Calculated properties

At the r2SCAN+U level, Zn4TiO5 (space group P-6m2) shows a formation energy per atom of -1.83 eV atom⁻¹. At the HSE06 hybrid DFT level, NiTeO4 (space group P21/c, No. 14) shows a magnetic moment per atom of 0.00 Bohr magnetons per atom. According to r2SCAN+U, Cu3MgGe2O8 (space group P43212, No. 96) has a magnetic moment per atom of 0.04 Bohr magnetons per atom. According to r2SCAN meta-GGA, Co12Pd4N3 (space group I4/mmm) has a G of 90 GPa and a tensile modulus of 236 GPa.